At the HISS level, Au8 Mg2 Pd1 (C2/m) shows a theoretical E<sub>g</sub> of 0.00 eV.
At the N12-SX level, the (11-20) surface of Cd2Zn2S3Te (R3m) (8.1 Å film) shows a theoretical E<sub>g</sub> of 2.53 eV.
At the AM05 level, Ag1 Au1 Co2 Sn4 (C2/m) shows a theoretical E<sub>g</sub> of 0.00 eV.
According to HSE06, the (100) lithium ozonide surface (Imm2) (6.8 Å film) has a theoretical E<sub>g</sub> of 0.00 eV.
At the HISS level, Hg1 In1 P1 Se1 (R3m) shows a theoretical E<sub>g</sub> of 0.94 eV.
At the rVV10 level, a free-standing 2D crystal of Hf1 S2 Se2 Ta1 (C2/m) (4 layers) shows a theoretical E<sub>g</sub> of 0.00 eV.
At the HSE06 level, the (100) Co1 Mo1 Ni2 Si5 surface (I-4m2) (5.6 Å film) shows a theoretical E<sub>g</sub> of 0.00 eV.
According to HSE06, the (10-10) As1 Hf1 Mo1 surface (P-62m) (6.1 Å film) has a theoretical E<sub>g</sub> of 0.00 eV.
According to LDA, the (110) rutile magnesium difluoride surface (P4<sub>2</sub>/mnm) (13.1 Å film) has a theoretical E<sub>g</sub> of 5.83 eV. In experiments on bulk MgF2 (P42/mnm), the band gap is 12.2 eV.
At the HSEsol level, the (11-20) surface of Mg2YAs2 (P-3m1) (10.7 Å film) shows a theoretical E<sub>g</sub> of 0.00 eV.
According to HSE06, the (001) surface of BaPdIn (C2/m) (17.1 Å film) has a theoretical E<sub>g</sub> of 0.00 eV.
At the HSE06+D3(BJ) level, Mo2 Se4 Te2 W1 (Cm) shows a theoretical E<sub>g</sub> of 1.31 eV.
According to r2SCAN, gold (R-3m) has a theoretical E<sub>g</sub> of 0.00 eV. Measurements on Au (phase not stated) find a band gap of 0 eV (a metal, no gap).
At the EV93 level, the (010) Cd1 Mg1 S2 surface (Pna2<sub>1</sub>) (4.1 Å film) shows a theoretical E<sub>g</sub> of 3.11 eV.
At the CAM-B3LYP level, Mo1 Pt2 S4 Se1 Te1 (P1) shows a theoretical E<sub>g</sub> of 2.95 eV.
At the HISS+SOC level, the (100) surface of ScTaO4 (Pmn21) (3.9 Å film) shows a theoretical E<sub>g</sub> of 7.16 eV.
At the HSE06 level, K1 S4 Sn2 (Cm) shows a theoretical E<sub>g</sub> of 2.63 eV.
According to GAM, the (010) Br5 Li3 Tl2 surface (C2/m) (4.2 Å film) has a theoretical E<sub>g</sub> of 3.84 eV.
At the r2SCAN+SOC level, Ti4Rh5Al (P4/mmm) shows a theoretical E<sub>g</sub> of 0.00 eV.
At the HSE12s level, Cu5 Pd1 Ti1 Y1 (Pmm2) shows a theoretical E<sub>g</sub> of 0.00 eV.
According to WC, the (110) Mo6 Nb2 W1 surface (C2/m) (8.4 Å film) has a theoretical E<sub>g</sub> of 0.00 eV.
At the HSE06 level, the (010) Au1 Ca2 Pt1 surface (Amm2) (5.8 Å film) shows a theoretical E<sub>g</sub> of 0.00 eV.
According to B1WC, MgZn3Se2TeS (Cm) has a theoretical E<sub>g</sub> of 2.16 eV.
At the HSE06 level, the (11-20) surface of Co4PdNi (P-6m2) (7.6 Å film) shows a theoretical E<sub>g</sub> of 0.00 eV.